First-principles data

## a-InGaZnO₄ at a low density of 5.24 g/cm³, O atom (bonded to 2 In and 2 Zn; 3.83 Å from the defect) at an O vacancy (charge +2; the missing O was bonded to 1 In, 1 Ga and 1 Zn; nearest metals Zn at 2.2 Å, Ga at 3.0 Å, Zn at 3.4 Å, In at 3.4 Å and Zn at 3.4 Å)
HSE06 on r²SCAN geometries results
remark: such values missed their lab check; a learned potential made the glass; the structure isn't a minimum in HSE06; includes a lasting rearrangement of the glass
quadrupole coupling C_Q of ¹⁷O: 2.53 MHz